At the transition-state theory on rev-vdW-DF2//r2SCAN+rVV10 level, the reaction [CH3S]* + HfCl4 → Cl* + [CH3S]HfCl3 at a full inhibitor layer of methanethiol (bound by MeSH + OH* → CH3S* + H2O; 3.3 per nm²) on a-HfO2 with a surface OH coverage of 6.7 per nm² (1.19 nm² supercell, gas pressure 10 Pa) (remark: not checked against measurements; from a constrained structure, not a true saddle; one patch of a glass that a learned potential made; the constraint may raise the top; the products lie above the transition state; with estimated vibrations) shows a log10 of the rate constant of the reaction from the adsorbed state in s⁻¹ (250 °C) of 3.5.
According to ωB97M-V//r2SCAN+rVV10, the reaction MoO2(acac)* + H2 → MoHO(OH)(acac)* on amorphous Ta2O5 (4.7 OH per nm²) after chemisorption of MoO2(acac)2 as O-MoO2(acac)* at O-H* sites with release of acetylacetone (Hacac) (slab cell with a surface area of 1.27 nm²) (remark: not checked against measurements; one patch of a glass that a learned potential made; the precursor's own reaction is doubtful; the reference surface relaxed to a lower form; the slab has a lower form) has an activation barrier (from the adsorbed state) of 1.80 eV, a transition-state energy (relative to the separated reactants) of 1.66 eV and a reaction energy (from the separated reactants to the adsorbed products) of 0.64 eV.
At the transition-state theory on r2SCAN+rVV10 level, the reaction RuEt(CO)2* + H2 → RuH(CO)2* + C2H6 on hydroxylated monoclinic ZrO2(-111), with 4.5 bridging OH per nm², carrying the product of O-H* + RuCpEt(CO)2 → O-RuEt(CO)2* + CpH (1.33 nm² supercell, gas pressure 10 Pa) (remark: not checked against measurements; a higher saddle may lie on the way; the reference surface relaxed to a lower form) shows a log10 of the net rate per site in s⁻¹, ignoring competing reactions (150 °C) of -4.5, a log10 of the net rate per site in s⁻¹, ignoring competing reactions (250 °C) of -3.3, a log10 of the net rate per site in s⁻¹, ignoring competing reactions (350 °C) of -2.4 and a log10 of the net rate per site in s⁻¹, ignoring competing reactions (450 °C) of -1.8.
At the optB88-vdW//r2SCAN+rVV10 level, the reaction Ru(tmm)(CO)3 → Ru(tmm)(CO)2* + CO (Ru(tmm)(CO)3 = tricarbonyl(trimethylenemethane)ruthenium) at a full inhibitor layer of aniline (bound by aniline + OH* → C6H6N* + H2O; 2.7 per nm²) on a-MoO3 surface (4.1 OH nm⁻²) representing the native oxide of molybdenum (slab cell with a surface area of 1.46 nm²) (remark: not checked against measurements; from a constrained structure, not a true saddle; one patch of a glass that a learned potential made) shows a transition-state energy (relative to the separated reactants) of 0.73 eV, an activation barrier (from the adsorbed state) of 1.76 eV and a shift of the transition-state energy by the inhibitor (inhibited less uninhibited surface, each at its best site) of 0.25 eV.
At the transition-state theory on optB88-vdW//r2SCAN+rVV10 level, Si2Cl6 adsorbed on a full inhibitor layer of aniline (bound by aniline → C6H6N* + ½ H2; 5.4 per nm²) on clean Cu(111) (1.48 nm² supercell, gas pressure 10 Pa) (remark: not checked against measurements; with estimated vibrations) shows a log10 of the equilibrium fractional coverage by the intact molecule, ignoring reactions (400 °C) of -10.1.
At the transition-state theory on optB88-vdW//r2SCAN+rVV10 level, MoO2Br2 adsorbed on a full inhibitor layer of (dimethylamino)trimethylsilane (bound by SiMe3(NMe2) → SiC5H14N* + ½ H2; 2.0 per nm²) on bare W(110) (1.48 nm² cell) (remark: not checked against measurements; with estimated vibrations) shows a Arrhenius activation energy of molecular desorption (400 °C) of 3.91 eV, a log10 of the rate constant of molecular desorption in s⁻¹ (250 °C) of -18.6, a log10 of the rate constant of molecular desorption in s⁻¹ (400 °C) of -10.1 and a log10 of the rate constant of molecular desorption in s⁻¹ (550 °C) of -4.8.
At the transition-state theory on r2SCAN+rVV10 level, HfCl4 adsorbed on a full inhibitor layer of octylphosphonic acid (bound by OctPO3H2 + NH2* → PC8H18O3* + NH3; 4.3 per nm²), less one molecule per cell, on NH2/NH-terminated amorphous Si3N4 (4.3 NH2/nm², 4.3 NH/nm²) (1.16 nm² supercell, gas pressure 10 Pa) (remark: not checked against measurements; one patch of a glass that a learned potential made; the reference layer relaxed to a lower form; the slab has a lower form; with estimated vibrations) shows a log10 of the equilibrium fractional coverage by the intact molecule, ignoring reactions (250 °C) of -9.9.
According to transition-state theory on rev-vdW-DF2//r2SCAN+rVV10, the reaction O-H* + HfCl4 → O-HfCl3* + HCl at a full inhibitor layer of 3-hexyne (bound by hexyne + H* → C6H11*; 3.1 per nm²), less one molecule per cell, on TiN(111) with θ(O) = 1 at the next N sites and θ(H) = 1/3 on top of the O (1.62 nm² supercell, gas pressure 10 Pa) (remark: not checked against measurements; with estimated vibrations) has a Arrhenius activation energy of desorption of the gaseous product (250 °C) of 0.27 eV and a log10 of the rate constant of desorption of the gaseous product in s⁻¹ (250 °C) of 11.8.